| Formula | Space group | Theory | Theoretical Eg [eV] |
|---|---|---|---|
| tetragonal Sr2Ti2As2H3 | I4/mmm, No. 139 | r²SCAN+rVV10 | 0.00 |
| tetragonal thallium orthosilicate | I-4, No. 82 | HSE06 | 2.97 |